Computed values

## tetragonal TiInAgCu2Se4 in P-42m
LDA results
hole mass (harmonic mean over directions): 1.354 m_e

## tetragonal WZrN in P4/nmm, neutral native N interstitial (N_i), vs. pure elements, 24 atoms/cell
SevenNet-l3i5 (machine-learned potential) results
formation energy: -2.4 eV